First-principles data

[r²SCAN] NiSnO3 (space group R-3): net magnetic moment = 0.4 μB per atom
[r²SCAN] CoAg3Cu2(11-20) (space group P3m1), 4.1-Å-thick slab: net magnetic moment = 0.3 μB per atom
[HISS] LiVSi2O6 pyroxene(110), 12.5-Å-thick slab: net magnetic moment = 0.2 μB per atom
[r²SCAN] Pt5Ni4Cu (space group P4/mmm): net magnetic moment = 0.5 μB per atom
[GGA-PBEsol] FeGeO3 clinopyroxene(001), 5.0-Å-thick slab: net magnetic moment = 0.8 μB per atom
[r²SCAN] CoNiCu6Al4 (space group C2/m): net magnetic moment = 0.2 μB per atom
[r²SCAN] ErMn2Ge2 (space group I4/mmm): net magnetic moment = 2.0 μB per atom
[LDA] Rh3Ni(111) (space group Pm-3m), 4.3-Å-thick slab: net magnetic moment = 0.3 μB per atom
[optB88-vdW] Mn2Ni4Au2N (space group I4/mmm) (remark: not the ground state): net magnetic moment = 0.9 μB per atom
[rVV10] hexagonal U2N3(0001), 11.3-Å-thick slab: net magnetic moment = 0.6 μB per atom
[HSE06] MnCoPtGa, (110) film, about 8 Å thick, with Ir for the outermost Co: net magnetic moment = 1.3 μB per atom
[optB88-vdW] Cu2CoGeO5 (space group C2/m): net magnetic moment = 0.3 μB per atom
[r²SCAN] MnTiO3(001) (space group Pnma), 10.2-Å-thick slab (remark: not the ground state): net magnetic moment = 1.0 μB per atom
[r²SCAN] Co3PtNi2(001) (space group I41/amd), 5.3-Å-thick slab (remark: doubtful): net magnetic moment = 1.4 μB per atom
[GGA-PBEsol] RuCo2Ni2 (space group C2/m): net magnetic moment = 0.8 μB per atom
[HSE06] CaMnF6(001) (space group Fm-3m), 12.1-Å-thick slab: net magnetic moment = 0.4 μB per atom
[GGA-PBEsol] Ba2CrO3F(100) (space group P4/nmm), 9.8-Å-thick slab: net magnetic moment = 0.4 μB per atom
[PBEsol+U] Y2NiF8(110) (space group C2/m), 11.0-Å-thick slab: net magnetic moment = 0.2 μB per atom
[MGGAC] Fe3N2 (space group Pnma): net magnetic moment = 1.7 μB per atom
[GGA-PBEsol] Fe6Ge2P (space group P-62m): net magnetic moment = 1.3 μB per atom
[GAM] RbTiSe2(001) (space group C2/c), 8.3-Å-thick slab: net magnetic moment = 0.2 μB per atom
[GGA-PBEsol] FeRh4Si2 (space group R-3m): net magnetic moment = 0.6 μB per atom
[GGA-PBEsol] FeCo5Ni12(010) (space group Cmmm), 10.5-Å-thick slab: net magnetic moment = 1.1 μB per atom
[r²SCAN+rVV10] Sc4Ru3Fe (space group I4/mmm): net magnetic moment = 0.3 μB per atom